Computed values

When a neutral vacant Ta site in MgPd6Ta [No. 123] (32-atom cell, chemical potentials of the pure elements) is calculated with PET-OMat-S (machine-learned potential), the ΔE_f is 3.61 eV.
When BZr2 [No. 12] is calculated with HISS, the electronic DOS in a window of about ±0.4 eV centered on the Fermi energy is 0.452 states/eV per atom.
We ran r²SCAN on Hf substituting for Zr (11-fold site) in Zr2Sn [P63/mmc] (1 in 24) and found that its unit cell dimension a is 5.059 Å, its length of lattice vector c is 5.970 Å, its average distance from the dopant site to its 11 nearest neighbors is 3.118 Å and its relative change in mean atomic volume is -0.159 %.
When the (110) facet of Mo8NbW2 [No. 12] (8.3 Å thick layer) is calculated with SevenNet-0 (machine-learned potential), the surface energy per unit area is 3.01 J/m^2.
We ran LDA on the (001) facet of Au2Ni [No. 12] (6.7 Å thick layer) and found that its WF is 5.10 eV.
We ran GGA-PBEsol on Pt2Ta5V [No. 115] and found that its electronic DOS in a window of about ±0.4 eV centered on the Fermi energy is 1.032 states/eV per atom, its spin polarisation near the Fermi level is 5.19 % and its largest local magnetic moment (spin contribution) is 0.488 Bohr magnetons.
We ran MACE-MPA-0 (machine-learned potential) on C7Hf2Ta5 [No. 166] and found that its formation enthalpy is -0.79 eV atom⁻¹.
We ran HSE on Ti8Al5Ga [Immm] and found that its V/N is 16.0 Å3/atom.
We ran GGA-PBEsol on Au2Ga2Ni [No. 156] and found that its electronic DOS in a window of about ±0.4 eV centered on the Fermi energy is 0.415 states/eV per atom.
When Ta substituting for Ga in zinc-blende GaP [F-43m] (1 in 16) is calculated with DD-r2SCANH, the calculated HOMO-LUMO energy gap ΔE_HL is 1.313 eV, the total spin moment per cell is 2 Bohr magnetons and the largest local magnetic moment (spin contribution) is 0.978 Bohr magnetons.
When the (10-10) facet of AlInPt4Y2 [No. 164] (11.5 Å thick layer) is calculated with WC, the WF is 3.44 eV.
When a substitutional Nb impurity at the Sc site in Co2ScTi [No. 123] (sublattice concentration 1/8) is calculated with BEEF-vdW (remark: doubtful: it includes the strain energy of another functional's geometry), the energy of substitution is 0.93 eV.
When the (100) facet of CuIn5 [No. 140] (7.0 Å thick layer) is calculated with HSE (remark: doubtful: it includes the strain energy of another functional's geometry), the surface energy per unit area is 0.50 J/m^2.
We ran GGA-PBEsol on a neutral O vacancy in ceria (CeO2) [Fm-3m] (48-atom cell, O-rich) and found that its ΔE_f is 3.61 eV.
We ran HSE on Al3Ga3Ti8 [No. 12] and found that its formation enthalpy is -0.44 eV atom⁻¹.
We ran BEEF-vdW on SnCd3SSe3 [Fmm2] and found that its calculated band gap E_g is 0.00 eV.
We ran r²SCAN on a neutral vacant Cu site in Al6CuRu [No. 10] (32-atom cell, chemical potentials of the pure elements) and found that its ΔE_f is 0.86 eV.
When a neutral Ti-on-Mo antisite (site 1 of 5) in Ti2VMo5N4 [Pmm2] (24-atom cell) is calculated with r²SCAN, the electronic DOS in a window of about ±0.4 eV centered on the Fermi energy is 0.517 states/eV per atom.
We ran WC on F6LiOs [No. 148] (remark: doubtful: it includes the strain energy of another functional's geometry) and found that its formation enthalpy is -2.13 eV atom⁻¹.
When the (110) facet of AlNiS2 [No. 122] (5.5 Å thick layer) is calculated with r²SCAN, the largest local magnetic moment (spin contribution) is 0.886 Bohr magnetons.
When the (11-20) facet of Al2C2TaTi3 [No. 156] (7.6 Å thick layer) is calculated with HSE (remark: doubtful: it includes the strain energy of another functional's geometry), the surface energy per unit area is 2.82 J/m^2.
When AuN3Ti4 [No. 194] is calculated with GGA-PBEsol, the elastic modulus C33 is 410.4 GPa, the elastic modulus C44 is 96.35 GPa and the ν (Hill average) is 0.282.
When Ga2In2La3 [No. 12] is calculated with HSE, the electronic DOS in a window of about ±0.2 eV centered on the Fermi energy is 0.606 states/eV per atom.
We ran r²SCAN on a neutral vacant La site in H4La2Te [No. 166] (49-atom supercell) and found that its calculated widest DOS gap near the Fermi level E_F is 2.201 eV and its calculated HOMO-LUMO energy gap ΔE_HL is 0.000 eV.